According to GGA-PBEsol, a neutral Cu vacancy (VCu) in Al2CuCo (P4/mmm) (supercell size: 32 atoms) has a mean outward displacement of first-shell atoms from the defect site of -0.020 Å and a largest displacement of a host atom of 0.054 Å.